missing oxygen atom with 2 added hydrogen atoms near the GaN(0001)/Al2O3 interface, depth 4.8 Å in a-Al2O3 from interface 1 with the Ga face (0001) of GaN by r²SCAN (remark: one site in one model; not checked against measurements) -> E_bind(2 H) referenced to free atoms, positive for binding, q = 0 for both initial and final states 4.81 eV, binding energy of 2 H atoms with respect to free atoms, positive for bound, Fermi level at the GaN conduction-band edge 4.81 eV
Si vacancy with added 2 H near the interface of SiO2 on the polar faces of 4H-SiC, 0.7 Å into the 4H-SiC from its (0001) silicon-face interface with SiO2 (interface 1) by HISS (remark: one site in one model; includes a wider rearrangement of the stack; its rebonding leaves an atom further out short of a bond; a broken-symmetry spin state; not checked against measurements) -> E_bind(2 H) referenced to free atoms, positive for binding, q = -1 for both initial and final states 8.49 eV